{"formula": "Ru(10-10) (clean surface)", "case": "ordered monolayer of the amine C6H7N (R-NH2 → RNH2*, R = phenyl), Γ = 3.49 molecules nm⁻², 2/cell", "xc": "r2SCAN+rVV10 on rev-vdW-DF2 geometries", "remark": "not checked against measurements", "substrate workfunction (WF) before SAM deposition [eV]": 4.83}